Computed values

Q: What does harmonic transition-state theory on RPBE//rev-vdW-DF2 give for the reaction Ir(EtCp)(CO)2* → Ir(CO)2* + (EtCp)* on Ir(111) (remark: an adsorbate's ring lies on the surface, and has nearly left its metal)?
A: The 200 °C forward rate constant, log10(k/s⁻¹) is 10.2, the 300 °C forward rate constant, log10(k/s⁻¹) is 10.7 and the 400 °C forward rate constant, log10(k/s⁻¹) is 11.1.